Calculated properties

Ge2 Pb1 Si8 Sn1 in P1 (+2.4% biaxial strain in the (010) plane) was studied in r2SCAN, where its elastic strain energy equals 13.35 meV/atom and its half-trace of the in-plane stress tensor (compression negative) equals 3.768 GPa.
Cl1 Cs1 F6 in R-3 (-0.8% biaxial strain in the (0001) plane) was studied in r²SCAN+D3(BJ)-ATM, where its elastic strain energy equals 0.278 meV/atom and its half-trace of the in-plane stress tensor (compression negative) equals -0.347 GPa.
Within PET-MAD-S 1.6+D3(BJ) (machine-learned potential), PoO2 (polonium dioxide) in Fm-3m (+3% biaxial strain in the (001) plane, other dimensions held) is found to have an elastic strain energy of 31.99 meV/atom and a half-trace of the in-plane stress tensor (compression negative) of 11.87 GPa.
Within AM05, Cs1 H2 K4 Rb1 Te2 in I4/mmm (-3% uniaxial strain along [110]) is found to have an elastic strain energy of 2.705 meV/atom and a tension-positive uniaxial stress of -0.895 GPa.
Mg1 O2 Zn1 in P4/mmm (-3% uniaxial strain along [110]) was studied in PBEsol, where its elastic strain energy equals 6.172 meV/atom and its tension-positive uniaxial stress equals -7.046 GPa.
Al1 Ga2 In1 P4 in P-4m2 (+1% biaxial strain in the (001) plane, other dimensions held) was studied in TM, where its elastic strain energy equals 3.465 meV/atom and its half-trace of the in-plane stress tensor (compression negative) equals 1.744 GPa.
γ-magnesium orthogermanate (+1.2% uniaxial strain along [001]) was studied in PET-OMAD-S (machine-learned potential), where its elastic strain energy equals 0.962 meV/atom and its tension-positive uniaxial stress equals 2.573 GPa.
Within r2SCAN, cubic double perovskite strontium aluminum tantalate (+2.4% uniaxial strain along [001], other dimensions held) is found to have an elastic strain energy of 6.257 meV/atom and a tension-positive uniaxial stress of 6.740 GPa.